First-principles data

HSE06 run on zinc-blende InP (#216), N substitutional on P adjacent to H in an interstitial position, charge 0, spin 1/2, about C3v symmetry, nucleus: P with 4 In at 2.56 to 2.59 Å, 4.92 Å from the atom with the most spin, mean of 6 alike (remark: the isotropic part lacks core polarization) finished: ³¹P A-tensor principal component of least magnitude = 4.52 MHz, median-magnitude eigenvalue of A(³¹P) = 4.56 MHz, ³¹P principal hyperfine coupling constant (largest in magnitude) = 9.75 MHz